DFT results

tetragonal SrPbHf2O6 (space group P4/mmm); DFT (r2SCAN) (remark: doubtful); harmonic average of the effective mass of holes over crystal directions 1.496 m0
monoclinic Mo2ReSSe5 (space group Cm); OFR2; density of states N(E) averaged over approximately EF ± 0.2 eV 0.537 states/eV per atom
3R-gallium selenide, +1% uniaxial strain along [11-20]; rev-vdW-DF2; electron effective mass m* 0.09 m0 [measured: unstrained GaSe (phase not stated): electron mass 1.6 m_e (along c, indirect-gap conduction band minimum)]
rhombohedral PbCdSTe (space group R3m), +3% biaxial strain in the (0001) plane; OFR2; calculated bandgap 0.33 eV